* Ni2Ge (Pnma), (100) surface, 7.7 Å film: DFT-PBE surface energy 1.24 J/m2
* ScAlN2 (P3m1), (11-20) surface, 10.0 Å film: DFT-PBEsol surface energy 1.52 J/m2
* InGaSSe (R3m), free-standing 2D crystal, 3-layer slab: DFT-HSE06 theoretical band gap 1.86 eV
* NaLiTaNbO6 (R3): DFT-PBEsol transverse speed of sound in a polycrystal 3.355 km/s, elastic Debye temperature 493.2 K
* BaAu5 (P6/mmm), neutral Au vacancy (6-fold site), 36-atom cell, Au-rich: PET-OMat-S (machine-learned potential) formation energy 0.64 eV
* Bi₂Sb₂SeTe₅, neutral Te-on-Sb antisite defect (next to 6 Te) in a sheet, 20-atom supercell: DFT-HSE06 (remark: doubtful) work function 4.93 eV
* monoclinic CoGe(110) surface, 7.1 Å thick: RPBE work function 4.44 eV
* GeSiO₄(100) surface (P-42₁m), 4.4 Å thick: HSE06@PBE theoretical band gap 5.63 eV